We ran r2SCAN meta-GGA on SnHgS$_{2}$ in P3m1 (remark: doubtful: it relaxed to a cell whose proportions differ from the given one's by over 8%) and found that its hole effective mass (harmonic mean over directions) is 0.568 m_0.

We ran HSE06 hybrid DFT on Hf$_{3}$TiRu$_{2}$Pt$_{2}$Sb$_{4}$ in C2 and found that its formation energy per atom is -1.03 eV/atom.

When KLiMgSe$_{2}$ in I$\bar{4}$m2 is calculated with HSE06 hybrid DFT, the volume is 25.2 A^3/atom.

When La2NiTe in R-3m is calculated with DFT (PBEsol) (remark: without LO-TO splitting), the highest optical phonon frequency at Γ is 146 cm-1.

When NbRhSi in F$\bar{4}$3m is calculated with PBEsol on HSE06 bands+SOC, the spherically averaged electron mobility μ$_{n}$ (300 K) is 1084 cm² V⁻¹ s⁻¹ and the 300 K hole mobility μ$_{p}$, avg. over crystal directions is 358.1 cm² V⁻¹ s⁻¹.

When ZnHg$_{5}$Te$_{6}$ in I222 is calculated with rVV10 (remark: doubtful: it includes the strain energy of another functional's geometry), the mixing enthalpy with respect to P6422 ZnTe and P6422 HgTe is -4.591 meV atom⁻¹.

When InAsS in P2$_{1}$/m is calculated with r2SCAN meta-GGA, the formation energy per atom is -0.46 eV/atom.

We ran HSE06 hybrid DFT on VWSi$_{2}$C$_{4}$ in P3m1 (lattice parameters set to HfWSi$_{2}$C$_{4}$ values) and found that its N(E) within ~0.2 eV of E$_{F}$ is 0.283 states/eV per atom.

When LaLuO$_{3}$ in P$\bar{6}$m2 is calculated with PET-MAD-S 1.6 (machine-learned potential) (remark: without LO-TO splitting), the highest optical phonon frequency at Γ is 639 cm-1.

When ScAlTa$_{2}$O$_{8}$ in Imm2 is calculated with r²SCAN+D3(BJ), the formation energy per atom is -3.31 eV/atom.

We ran r2SCAN meta-GGA on delafossite AgAlO$_{2}$ in R$\bar{3}$m (+2.4% biaxial strain parallel to (10$\bar{1}$0)) and found that its static dielectric constant ε$_{0}$ is 10.4.

We ran HSE06 hybrid DFT on Al$_{2}$In$_{2}$AsBi$_{3}$ in Pmm2 and found that its computed band gap is 0.00 eV.